First-principles data

gaseous CF3OCF3, name: bis(trifluoromethyl) ether / binary-encounter-Bethe (BEB) theory on G0W0 levels//ωB97X-D3(BJ) (remark: not checked against measurements) / electron-impact total ionization cross section (TICS) at 15 eV: 0.0153 Å² / electron-impact total ionization cross section (TICS) at 20 eV: 0.908 Å² / electron-impact total ionization cross section (TICS) at 30 eV: 4.00 Å² / electron-impact total ionization cross section (TICS) at 50 eV: 7.93 Å² / electron-impact total ionization cross section (TICS) at 70 eV: 9.77 Å² / electron-impact total ionization cross section (TICS) at 100 eV: 10.8 Å²
gaseous SiO2, name: silicon dioxide / binary-encounter-Bethe (BEB) theory on G0W0 levels//ωB97X-D3(BJ) (remark: not checked against measurements) / electron-impact total ionization cross section (TICS) at 15 eV: 0.348 Å² / electron-impact total ionization cross section (TICS) at 20 eV: 1.61 Å² / electron-impact total ionization cross section (TICS) at 30 eV: 3.41 Å² / electron-impact total ionization cross section (TICS) at 50 eV: 5.12 Å² / electron-impact total ionization cross section (TICS) at 70 eV: 5.65 Å² / electron-impact total ionization cross section (TICS) at 100 eV: 5.71 Å²
gaseous SeO2F2, name: difluorodioxoselenium / binary-encounter-Bethe (BEB) theory on G0W0 levels//ωB97X-D3(BJ) (remark: not checked against measurements) / electron-impact total ionization cross section (TICS) at 15 eV: 0.162 Å² / electron-impact total ionization cross section (TICS) at 20 eV: 1.23 Å² / electron-impact total ionization cross section (TICS) at 30 eV: 3.66 Å² / electron-impact total ionization cross section (TICS) at 50 eV: 6.33 Å² / electron-impact total ionization cross section (TICS) at 70 eV: 7.42 Å² / electron-impact total ionization cross section (TICS) at 100 eV: 7.86 Å²
gaseous Si(CF3)4, name: tetrakis(trifluoromethyl)silane / binary-encounter-Bethe (BEB) theory on G0W0 levels//ωB97X-D3(BJ) (remark: not checked against measurements) / electron-impact total ionization cross section (TICS) at 15 eV: 0.193 Å² / electron-impact total ionization cross section (TICS) at 20 eV: 2.15 Å² / electron-impact total ionization cross section (TICS) at 30 eV: 8.48 Å² / electron-impact total ionization cross section (TICS) at 50 eV: 16.1 Å² / electron-impact total ionization cross section (TICS) at 70 eV: 19.6 Å² / electron-impact total ionization cross section (TICS) at 100 eV: 21.3 Å²
gaseous YF3, name: yttrium trifluoride / binary-encounter-Bethe (BEB) theory on G0W0 levels//ωB97X-D3(BJ) (remark: not checked against measurements) / electron-impact total ionization cross section (TICS) at 15 eV: 0.216 Å² / electron-impact total ionization cross section (TICS) at 20 eV: 1.66 Å² / electron-impact total ionization cross section (TICS) at 30 eV: 3.79 Å² / electron-impact total ionization cross section (TICS) at 50 eV: 6.15 Å² / electron-impact total ionization cross section (TICS) at 70 eV: 7.19 Å² / electron-impact total ionization cross section (TICS) at 100 eV: 7.64 Å²
gaseous NF2Cl, name: chlorodifluoroamine / binary-encounter-Bethe (BEB) theory on G0W0 levels//ωB97X-D3(BJ) (remark: not checked against measurements) / electron-impact total ionization cross section (TICS) at 15 eV: 0.351 Å² / electron-impact total ionization cross section (TICS) at 20 eV: 1.45 Å² / electron-impact total ionization cross section (TICS) at 30 eV: 3.62 Å² / electron-impact total ionization cross section (TICS) at 50 eV: 5.92 Å² / electron-impact total ionization cross section (TICS) at 70 eV: 6.76 Å² / electron-impact total ionization cross section (TICS) at 100 eV: 7.02 Å²
gaseous SOF2, name: thionyl fluoride / binary-encounter-Bethe (BEB) theory on G0W0 levels//ωB97X-D3(BJ) (remark: not checked against measurements) / electron-impact total ionization cross section (TICS) at 15 eV: 0.157 Å² / electron-impact total ionization cross section (TICS) at 20 eV: 0.985 Å² / electron-impact total ionization cross section (TICS) at 30 eV: 2.95 Å² / electron-impact total ionization cross section (TICS) at 50 eV: 5.11 Å² / electron-impact total ionization cross section (TICS) at 70 eV: 5.99 Å² / electron-impact total ionization cross section (TICS) at 100 eV: 6.36 Å²
gaseous NbF3Cl2, name: dichlorotrifluoroniobium / binary-encounter-Bethe (BEB) theory on Hartree-Fock orbitals with an ωB97M-V threshold (remark: not checked against measurements) / electron-impact total ionization cross section (TICS) at 15 eV: 0.361 Å²